Computed values

| Formula | Symmetry | Case | Functional | Remark | Result |
|---|---|---|---|---|---|
| I⁻ formation via the gas-phase ion-pair process AsI + e → I⁻ + As⁺ + e | - | - | CCSD(T)//ωB97X-D3(BJ) | not checked against measurements; an atom's spin-orbit lowering may be too small | 0 K thermochemical threshold energy 8.77 eV |
| pseudomorphic Ta on bare cubic TaN(100) | - | 1 monolayer | r2SCAN+rVV10 | depends on the slab's thickness, as the crystal is unstable; a soft, vacancy-free slab, unlike the real crystal; the slab's layers can slide, which moves energies by 0.2 eV | workfunction 4.77 eV; d_min between first-ML atoms and substrate N 2.14 angstrom; Bader charge q per atom, first atomic layer 0.33 e; unsigned Hirshfeld spin moment per atom in the outermost layer 0.00 μ_B; εd − EF (top layer) 0.78 eV |
| amorphous InGaZnO4 (cooled at 270 K/ps) | - | In atom (bonded to 4 O and 1 H; to 4 O without the defect; 1.97 Å from the defect) at an O vacancy holding two H (charge 0; as two H on metals; the missing O was bonded to 2 In and 2 Ga; nearest metals Ga at 1.8 Å, In at 2.1 Å, Ga at 2.4 Å, In at 2.5 Å and In at 3.6 Å) | r2SCAN | such values missed their lab check, which had only other elements; a learned potential made the glass | indium-115 quadrupolar coupling C_Q -82 MHz; asymmetry parameter of the nuclear quadrupole interaction 0.64 |
| 180° ferroelectric domain wall parallel to (010) in the polar orthorhombic (Pca2_1) phase of Zr0.875Ce0.125O2 | - | tetragonal mode changing sign across the wall, no offset between polar layers, locally Pbca, one random occupation of a 168-site cell | r2SCAN on r2SCAN+rVV10 geometries | not checked against measurements | domain-wall energy -10 mJ/m²; mean barrier for the wall to move one step, held flat (with oxygen crossing the cation plane) 244 mJ/m² |
| all-amorphous SiO2-on-InGaZnO4 stack | - | added Cl atom (bonded to 1 Si at 2.14 Å and 1 Ga at 2.57 Å with an angle of 112°; 0.6 Å into the amorphous InGaZnO4 from the interface) at an O vacancy with added Cl (charge +1; 0.6 Å into the amorphous InGaZnO4 from the interface) in a stack | HSE06 | one small model of the interface; includes a wider rearrangement of the stack | q_Cl (IAO, ground state) -0.17 e |
| F solute at the Ir(111)∥bcc-Ta(110) CSL interface | - | substituting for Ir on the interface plane, one solute atom per 0.77 nm², matched at 6:5 surface cells, rotated by 19.5°, Ta strained by 0.8% and -1.3% | r2SCAN | not checked against measurements; an idealized interface, with no sites tried inside the Ta; the solute relaxes over 1 Å off that site | E_seg relative to a substitutional site in bulk Ir (negative if bound) -2.16 eV |
| 4H-silicon carbide | P6_3mc | La incorporated on the Si sublattice (LaSi), site 2a, first coordination shell 4 × C, average site–C distance 1.88 Å | DD-RSH-CAM | - | distance between La and its nearest neighbor C in the +2 charge state 2.29 angstrom; magnitude of the La displacement from its lattice site for defect charge +2 0.12 angstrom; distance between La and its nearest neighbor C in the +1 charge state 2.30 angstrom; magnitude of the La displacement from its lattice site for defect charge +1 0.18 angstrom; distance between La and its nearest neighbor C in the 0 charge state 2.30 angstrom; magnitude of the La displacement from its lattice site for defect charge 0 0.20 angstrom |
| Si(100)-(2×1):H with one H per dimer atom | - | reaction Si-H* + SiH3Me → Si-SiH2Me* + H2 (SiH3Me = methylsilane), surface cell area 1.18 nm² | r2SCAN+rVV10 | - | H-H separation at the saddle point (bond formed in the reaction) 0.80 angstrom; Si-Si separation at the saddle point (bond formed in the reaction) 3.71 angstrom; shorter of the two scissile silicon–hydrogen bond distances at the transition state 2.10 angstrom; silicon–hydrogen distance in the transition state for the longer of the two such bonds broken in the reaction 2.41 angstrom; lower bound for the imaginary normal-mode frequency of the first-order saddle point 324 cm⁻¹ |